DFT results

orthorhombic W4NbTa7 (Immm) (slab: large) was studied in RPBE, where its adsorption energy of H by RPBE equals -0.92 eV. Within RPBE, the (110) surface of GdZn (Pm-3m) is found to have an adsorption energy of H by RPBE of -0.48 eV, an adsorption energy of OH by RPBE of -1.84 eV and an adsorption energy of H less that of OH by RPBE of 1.36 eV.